Simulation summary

Task: estimate the r2SCAN result for the recoil ejection of Cl from the surface of α-cristobalite SiO2(101) with 4.9 Cl per nm² (kick along the outward normal to the Cl atom, which has 1 Cl-Si bond to the surface and is outermost, 1.63 nm² cell at 0 K) (remark: on a coarse k-mesh that may miss the band edges).
Answer: calculated band gap E_g of the slab prior to recoil 6.90 eV

Q: What does r2SCAN give for the recoil ejection of SiCl from the surface of chlorine-terminated Si0.5Ge0.5 (100) in the 2×1 reconstruction with singly capped dimer atoms (kick along the outward normal to the group SiCl as a whole, which has 1 Si-Si and 2 Si-Ge bonds to the surface and whose Si lies 2.05 Å below the highest atom, 1.22 nm² cell at 0 K) (remark: on a coarse k-mesh that may miss the band edges)?
A: The calculated band gap E_g of the slab prior to recoil is 1.51 eV.

Q: What does r2SCAN give for the recoil ejection of S from the surface of 1L-MoS2 (PKA: outermost S with 3 S–Mo bonds to the surface, direction: outward normal, cell: 1.40 nm², temperature: 0 K) (remark: on a coarse k-mesh that may miss the band edges)?
A: The calculated band gap E_g of the slab prior to recoil is 2.32 eV.